According to PBEsol on HSE06 bands+SOC, MgCdSeTe (space group R3m) (at 2 GPa) has a mobility of electrons parallel to the c axis at room temperature of 491.5 cm²/Vs, a directionally averaged hole mobility at room temperature of 97.50 cm²/Vs, a hole mobility in the ab plane at room temperature of 139.8 cm²/Vs and a hole mobility parallel to c at room temperature of 12.80 cm²/Vs.

According to r2SCAN, CdHgZn6Te8 (space group P3m1) has a calculated lowest direct bandgap of 0.895 eV.

At the PBEsol+DMFT level, orthorhombic PtIrNiV (space group Pmmm, no. 47) shows a largest persistent d-electron local moment in the paramagnet of 0.424 μ_B, a max. d-shell μ_inst of 1.869 μ_B and a quasiparticle mass enhancement of 1.388.

According to PET-MAD-S 1.6 (machine-learned potential), Sc2GeS4 (space group C2/m) has a lowest zone-center optical phonon frequency (negative if imaginary) of 35.73 cm-1.